First-principles data

[PBE0] monoclinic HfO2 [P21/c], Ba on Hf's site next to Ca on Hf's site: E_b for Ba_Hf^{-2} + Ca_Hf^{-2} → (Ba_Hf–Ca_Hf)^{-4} (positive = bound) = -0.53 eV